First-principles data

CaRuPd2Ga4 (R-3m, #166), neutral Ga-on-Pd antisite (Ga(Pd)), periodic cell with 32 atoms by TM -> average DOS within approximately ±0.4 eV of the Fermi level 0.368 states/eV per atom